DFT results

t-Hf$_{0.5}$Zr$_{0.5}$O$_2$ (100) slab in vacuum (P42/nmc, 8 cation layers), indices based on a 3.6 × 3.6 × 5.2 Å unit cell, alternating Hf/Zr layers, 1 substitution(s) of 2 Cl for one O per 37 Å² on each side
functional: LDA on r²SCAN+rVV10 geometries
remark: not checked against measurements
surface energy (mean of both faces, relative to the crystal and free HCl and H2O at 0 K): 0.6 J/m²
energy relative to the bulk monoclinic (P21/c) phase and free HCl and H2O at 0 K: 249.6 meV per cation
energy of the crystal that it was cut from relative to the bulk monoclinic (P21/c) phase: 84.5 meV per cation
magnitude of the difference between its faces' vacuum levels: 0.00 eV

freestanding anatase (I41/amd) TiO$_2$ (110) slab with 12 cation layers, double-sided H$_2$O adsorption, 3 per side per 25 Å² cell
functional: one-shot HSE06 on r²SCAN+rVV10 orbitals and geometries
remark: the same calculation in r2SCAN+rVV10 missed its lab check
surface energy (mean of both faces, relative to the crystal and free H2O at 0 K): -0.5 J/m²
energy change from the bare film (per H2O taken up, negative if favorable): -0.928 eV